First-principles data

Task: estimate the r²SCAN result for Ti$_{4}$Al$_{3}$ (space group P6/mmm).
Answer: ⟨q$_{Bader}$⟩(Ti) 0.64 e and ⟨q$_{Bader}$⟩(Al) -0.85 e

Q: What does r²SCAN+U give for CoGaTeO$_{6}$ (space group P4$_{2}$nm)?
A: The ⟨q$_{Bader}$⟩(Co) is 1.60 e, the ⟨q$_{Bader}$⟩(Ga) is 2.07 e, the ⟨q$_{Bader}$⟩(Te) is 3.46 e and the ⟨q$_{Bader}$⟩(O) is -1.19 e.

Q: What does r²SCAN give for Mg3AgAu2 (space group P4/mmm)?
A: The ⟨q$_{Bader}$⟩(Mg) is 1.60 e, the ⟨q$_{Bader}$⟩(Ag) is -1.36 e and the ⟨q$_{Bader}$⟩(Au) is -1.72 e.

Q: What does r²SCAN give for Ti$_{2}$Rh$_{3}$Zn (space group P$\bar{3}$m1)?
A: The ⟨q$_{Bader}$⟩(Ti) is 1.52 e, the ⟨q$_{Bader}$⟩(Rh) is -1.10 e and the ⟨q$_{Bader}$⟩(Zn) is 0.25 e.

Task: estimate the r²SCAN result for SrLaPtAu (space group Amm2).
Answer: ⟨q$_{Bader}$⟩(Sr) 1.35 e, ⟨q$_{Bader}$⟩(La) 1.51 e, ⟨q$_{Bader}$⟩(Pt) -1.56 e and ⟨q$_{Bader}$⟩(Au) -1.30 e

Task: estimate the r²SCAN result for tetragonal Heusler Rh$_{2}$FeSn.
Answer: ⟨q$_{Bader}$⟩(Rh) -0.68 e, ⟨q$_{Bader}$⟩(Fe) 0.69 e and ⟨q$_{Bader}$⟩(Sn) 0.66 e

Q: What does r²SCAN+rVV10 give for La$_{2}$ZnBi$_{4}$ (space group P$\bar{4}$m2)?
A: The ⟨q$_{Bader}$⟩(La) is 1.48 e, the ⟨q$_{Bader}$⟩(Zn) is -0.05 e and the ⟨q$_{Bader}$⟩(Bi) is -0.73 e.

Task: estimate the r²SCAN result for Nd2Cu2Cd (space group Cmmm).
Answer: ⟨q$_{Bader}$⟩(Nd) 1.34 e, ⟨q$_{Bader}$⟩(Cu) -0.88 e and ⟨q$_{Bader}$⟩(Cd) -0.92 e

Q: What does r²SCAN give for MoMnAlC (space group P$\bar{3}$m1)?
A: The ⟨q$_{Bader}$⟩(Mo) is 0.24 e, the ⟨q$_{Bader}$⟩(Mn) is 0.56 e, the ⟨q$_{Bader}$⟩(Al) is 0.60 e and the ⟨q$_{Bader}$⟩(C) is -1.39 e.

Q: What does r²SCAN give for Sr2Cu3GaSn4 (space group P-4m2)?
A: The ⟨q$_{Bader}$⟩(Sr) is 1.39 e, the ⟨q$_{Bader}$⟩(Cu) is -0.40 e, the ⟨q$_{Bader}$⟩(Ga) is -0.14 e and the ⟨q$_{Bader}$⟩(Sn) is -0.36 e.

Task: estimate the r²SCAN result for BaNiSi$_{2}$ (space group Pmmn).
Answer: ⟨q$_{Bader}$⟩(Ba) 1.13 e, ⟨q$_{Bader}$⟩(Ni) -0.72 e and ⟨q$_{Bader}$⟩(Si) -0.21 e

Q: What does r²SCAN give for Y3Zn4Al2 (space group C2/m)?
A: The ⟨q$_{Bader}$⟩(Y) is 1.59 e, the ⟨q$_{Bader}$⟩(Zn) is -1.15 e and the ⟨q$_{Bader}$⟩(Al) is -0.09 e.

Task: estimate the r²SCAN+rVV10 result for CdZnSe$_{2}$ (space group I$\bar{4}$2d).
Answer: ⟨q$_{Bader}$⟩(Cd) 0.81 e, ⟨q$_{Bader}$⟩(Zn) 0.83 e and ⟨q$_{Bader}$⟩(Se) -0.82 e

Task: estimate the r²SCAN+rVV10 result for La$_{2}$AgSnSe$_{5}$ (space group Cmc2$_{1}$).
Answer: ⟨q$_{Bader}$⟩(Ag) 0.22 e, ⟨q$_{Bader}$⟩(La) 1.83 e, ⟨q$_{Bader}$⟩(Sn) 1.09 e and ⟨q$_{Bader}$⟩(Se) -0.99 e

Task: estimate the r²SCAN+rVV10 result for Fr2KAmCl6 (space group Fm-3m).
Answer: ⟨q$_{Bader}$⟩(Fr) 0.90 e, ⟨q$_{Bader}$⟩(K) 0.84 e, ⟨q$_{Bader}$⟩(Am) 2.00 e and ⟨q$_{Bader}$⟩(Cl) -0.77 e

Task: estimate the r²SCAN result for Ba$_{5}$SrPt$_{3}$ (space group P2/m).
Answer: ⟨q$_{Bader}$⟩(Ba) 0.98 e, ⟨q$_{Bader}$⟩(Sr) 0.95 e and ⟨q$_{Bader}$⟩(Pt) -1.94 e

Task: estimate the r²SCAN result for Au$_{7}$Sb (space group C2/m).
Answer: ⟨q$_{Bader}$⟩(Au) -0.09 e and ⟨q$_{Bader}$⟩(Sb) 0.64 e

Task: estimate the r²SCAN result for Y$_{2}$HfPt$_{2}$ (space group P4/mbm).
Answer: ⟨q$_{Bader}$⟩(Y) 1.65 e, ⟨q$_{Bader}$⟩(Hf) 0.94 e and ⟨q$_{Bader}$⟩(Pt) -2.12 e

Task: estimate the r²SCAN+rVV10 result for TaW$_{2}$Se$_{2}$S$_{4}$ (space group P3m1).
Answer: ⟨q$_{Bader}$⟩(Ta) 1.54 e, ⟨q$_{Bader}$⟩(W) 1.49 e, ⟨q$_{Bader}$⟩(Se) -0.77 e and ⟨q$_{Bader}$⟩(S) -0.74 e

Task: estimate the r²SCAN result for Sr$_{2}$HfSnO$_{6}$ (space group Fm$\bar{3}$m).
Answer: ⟨q$_{Bader}$⟩(Sr) 1.65 e, ⟨q$_{Bader}$⟩(Hf) 2.69 e, ⟨q$_{Bader}$⟩(Sn) 2.61 e and ⟨q$_{Bader}$⟩(O) -1.43 e

Task: estimate the r²SCAN result for Au12Zn6Ge (space group R-3).
Answer: ⟨q$_{Bader}$⟩(Au) -0.34 e, ⟨q$_{Bader}$⟩(Zn) 0.61 e and ⟨q$_{Bader}$⟩(Ge) 0.44 e

Q: What does r²SCAN give for IrAg$_{2}$Sn$_{8}$ (space group P$\bar{1}$)?
A: The ⟨q$_{Bader}$⟩(Ir) is -1.21 e, the ⟨q$_{Bader}$⟩(Ag) is -0.27 e and the ⟨q$_{Bader}$⟩(Sn) is 0.22 e.

Q: What does r²SCAN+rVV10 give for CrHf$_{3}$S$_{8}$ (space group R$\bar{3}$m)?
A: The ⟨q$_{Bader}$⟩(Cr) is 1.42 e, the ⟨q$_{Bader}$⟩(Hf) is 2.22 e and the ⟨q$_{Bader}$⟩(S) is -1.01 e.

Q: What does r²SCAN give for Fr$_{3}$K(SeO$_{3}$)$_{2}$ (space group P$\bar{3}$m1)?
A: The ⟨q$_{Bader}$⟩(Fr) is 0.88 e, the ⟨q$_{Bader}$⟩(K) is 0.89 e, the ⟨q$_{Bader}$⟩(Se) is 1.91 e and the ⟨q$_{Bader}$⟩(O) is -1.22 e.